Calculated properties

Calculations on NaCl-type indium monoarsenide with DFT (LDA) yield a near-Fermi-level density of states (DOS, window half-width ≈ 0.4 eV) of 0.520 states/eV per atom, an arithmetic mean of the Voigt and Reuss shear moduli of 31.25 GPa, an aggregate Young's modulus Y (VRH) of 82.29 GPa, an elastic stiffness c11 of 157.0 GPa, an elastic stiffness c12 of 33.69 GPa and an elastic stiffness c44 of 19.10 GPa. As measured, InAs (F-43m) has a shear modulus of 30.5 GPa (isotropic average) and a Young's modulus of 74 GPa. With DFT-r2SCAN, we obtain for Al2 Bi1 P1 (space group R3̄m, #166) a near-Fermi-level density of states (DOS, window half-width ≈ 0.4 eV) of 0.366 states/eV per atom.